K$_2$TaNbO$_6$ (P4mm, tetragonal), under uniaxial strain of +0.75% in the [100] direction by PBE → mean atomic volume 13.3 Å3/atom
FeCo$_3$ (Pmm2, orthorhombic) by PBE → mean atomic volume 11.1 Å3/atom
BaLi$_2$SnSe$_4$ (I$\bar{4}$2m, tetragonal) by PBE → mean atomic volume 27.9 Å3/atom
Mg$_3$CdZn$_2$O$_6$ (Cm, monoclinic) by PBE0@PBE → calculated direct band gap 3.643 eV